First-principles data

Q: What does r²SCAN give for LiGd3W3SiO16 (space group P-4)?
A: The formation enthalpy is -2.95 eV per atom.

Q: What does GGA-PBEsol give for W6O15N (space group Pm) (wavelength: 555, thickness: 200)?
A: The a* (+ red, − green) is 30, the b* is 4, the metric chroma (C*) is 30, the solar-weighted absorptance of a planar surface is 57 %, the visible light transmittance of a film 200 nm thick is 22 % and the hyperbolic bandwidth is 0.44 eV.

Q: What does r²SCAN give for the (213) surface plane of Ca3Ag4I10 (space group P-1) (remark: perhaps lowered by a distortion)?
A: The γ_surf is 0.15 J/m^2.

Task: estimate the r²SCAN+U result for CoFe2TcO6 (space group R3).
Answer: computed bandgap 1.40 eV

Q: What does r²SCAN+rVV10 give for VReS4 (space group Pbcm)?
A: The shear modulus G is 39 GPa and the Young modulus is 96 GPa.

Q: What does anisotropic Eliashberg theory in r²SCAN give for Nb2MoSe (space group P4mm)?
A: The anisotropic Migdal–Eliashberg critical temperature T_c (r²SCAN, SOC-corrected where applicable) is 9.7 K.

Q: What does r²SCAN+U give for Ni5Ti3O12 (space group R-3)?
A: The average volume per atom is 9.9 Å³ per atom.

Q: What does HSE06 give for Na4Li2WNiAs4 (space group I222)?
A: The computed bandgap is 0.70 eV.

Task: estimate the r²SCAN result for the (2-1-13) surface plane of LaAlTiSnO6 (space group R3).
Answer: γ_surf 0.97 J/m^2

Q: What does r²SCAN give for LaCI (space group C2/m)?
A: The photon-energy span of the optically clear window above the lowest-lying plasmon mode is 0.55 eV, the hyperbolic bandwidth is 1.15 eV, the metric chroma (C*) is 20, the L* is 46, the a* (+ red, − green) is 19 and the b* is -7.

Task: estimate the phonons alone in PBEsol, with the spins held in order, at 300 K result for Co2B (space group I4/mcm).
Answer: electron-phonon resistivity ρ_e-ph at T = 300 K 15.22 μΩ cm and phonon-limited electron MFP at 300 K 8.5 nm
As measured, it has a resistivity of 33 μΩ cm (298 K).

Q: What does r²SCAN give for MgZn2-type TmRe2?
A: The formation enthalpy is -0.33 eV per atom.

Task: estimate the r²SCAN result for AgBO2 (space group Cc).
Answer: bulk modulus K 25 GPa

Q: What does r²SCAN+U give for Ba2TaVO6 (space group I4/mmm)?
A: The shear modulus G is 103 GPa and the Young modulus is 256 GPa.

Q: What does HSE06 give for MgTaNbO4 (space group Pmma)?
A: The magnetic moment is 0.00 Bohr magnetons per atom.

Q: What does r²SCANh give for InTh3N5 (space group P4/ncc)?
A: The electronic dielectric constant is 7.45, the frequency of the lowest Γ-point optical mode is -53 cm⁻¹ and the maximum zone-center phonon frequency with LO-TO splitting is 722 cm⁻¹.

Task: estimate the r²SCAN result for NaBO2 (space group R-3c).
Answer: formation enthalpy -2.44 eV per atom
When NaBO2 (R-3c) is measured, the formation enthalpy is -977 kJ/mol (298 K).

Q: What does a switching path (energies and Berry phases in r²SCAN+D4) give for Bi2Ge3Se6 (space group Cm)?
A: The intrinsic coercive electric field E_c is 6.8 MV/cm.

Task: estimate the r²SCAN result for Rb2LiAlF6 (space group Fm-3m).
Answer: formation enthalpy -3.46 eV per atom

Task: estimate the r²SCAN result for K10Zn4Ge4Se3S14 (space group I-4m2) (temperature: 300).
Answer: r2SCAN BTE lattice thermal conductivity along c at 300 K 0.39 W/m-K

Q: What does r²SCAN+rVV10 give for HgSeS (space group P213)?
A: The mass density is 7.30 g/cm3, the energy relative to competing phases is 127 meV atom⁻¹ and the E_coh per atom is 2.22 eV per atom.

Q: What does r²SCAN give for ZnGaAl (space group P3m1)?
A: The mass density is 5.65 g/cm3, the energy relative to competing phases is 77 meV atom⁻¹, the E_coh per atom is 2.56 eV per atom and the total density of states (TDOS) at E_F is 0.37 per eV per atom.

Task: estimate the HSE06 result for BaPdF6 (space group R-3m).
Answer: computed minimum direct band gap 4.36 eV

Q: What does r²SCAN give for the (31-1) surface plane of Ca3YO4 (space group C2/m)?
A: The work function φ is 3.16 eV.